Calculated properties

MnCl3 [#12] by r2SCAN+rVV10 -> calculated density 2.91 g/cc, E_hull (compound itself excluded from the hull) -55 meV per atom, crystal binding energy relative to isolated atoms 3.26 eV per atom